DFT results

We ran DFT (r2SCAN) on an isolated sheet of Ge2O3 [R-3] (1-layer) (remark: doubtful: it includes the strain energy of another functional's geometry) and found that its E_f is -1.56 eV/atom.
When ordered Cs1.5Rb0.5GeCl3Br [Amm2] is calculated with DFT (PBEsol), the E_f is -1.54 eV/atom.
We ran DFT (r2SCAN) on Ga3Cs2 [I4/mmm] and found that its E_f is -0.22 eV/atom.
When hexagonal indium(III) nitride is calculated with r2SCAN+rVV10 (remark: doubtful: it includes the strain energy of another functional's geometry), the E_f is -0.15 eV/atom. When it is measured, the formation enthalpy is -4.8 kcal/mol (298 K).
We ran DFT (r2SCAN) on InScZn2K2Cl12 [C2] and found that its E_f is -1.81 eV/atom.
We ran DFT (PBEsol) on Zr2ScN3 [P-3m1] and found that its E_f is -2.01 eV/atom.
We ran r2SCAN+rVV10 on Cs2RbAsF6 [Fm-3m] and found that its E_f is -2.72 eV/atom.
We ran PET-OMat-S (machine-learned potential) on RuAgCsBr6 [P312] and found that its E_f is -0.77 eV/atom.
When ordered Ga0.6Al0.4P0.6Sb0.4 [R3m] is calculated with DFT (r2SCAN), the E_f is -0.38 eV/atom.
When Mo3HfS4Te2Se2 [Cm] is calculated with MS1 (remark: doubtful: it includes the strain energy of another functional's geometry), the E_f is -0.69 eV/atom.
When ZnCaBa [I4mm] is calculated with vdW-DF3-opt2 (remark: doubtful: it includes the strain energy of another functional's geometry), the E_f is -0.16 eV/atom.
When AlHg2AgTe4 [I-42m] is calculated with PET-MAD-S 1.6+D3(BJ) (machine-learned potential), the E_f is -0.29 eV/atom.
When CaMg5Se6 [C2/m] is calculated with DFT (LDA) (remark: doubtful: it includes the strain energy of another functional's geometry), the E_f is -1.48 eV/atom.
We ran DFT (r2SCAN) on Al2InSb3 [Imm2] and found that its E_f is -0.25 eV/atom.
When ZnMgCa2N [P4/mmm] is calculated with hybrid DFT (HSE06), the E_f is -0.40 eV/atom.
We ran DFT (r2SCAN) on Al4Zn4Ag3 [P-1] and found that its E_f is 0.02 eV/atom.